[LAK + defect scattering theory] Mo (#229), Pb_Mo: Δρ0/c in the dilute limit = 8.32 μΩ cm per at.%
[PBE0-D3(BJ)] the gas-phase reaction SiMe3(NEt2) + NH3 → SiMe3(NH2) + HNEt2 (remark: not checked against measurements; the barrier from the reactants' complex may be much higher): single-step enthalpy of the transition state relative to separated reactants at 298 K = 130.4 kJ/mol, ΔS‡ (298 K, 1 bar), one step, relative to separated reactants = -167 J/(mol K)